Calculated properties

[r2SCAN+rVV10] WF6 adsorbed on hydroxylated tetragonal SrTiO3(001), SrO-ended, with 3.3 OH that bridge two Sr and 3.3 lattice OH per nm², coverage 0.83 per nm², intact (remark: the real surface's reconstruction is left out; the surface is metastable, as it has a lower form; a bond of the surface opens): d_min(F_ads-Sr_surf) = 2.56 Å, d_min(W_ads-O_surf) = 1.79 Å, largest W-F bond length change upon adsorption = 0.150 Å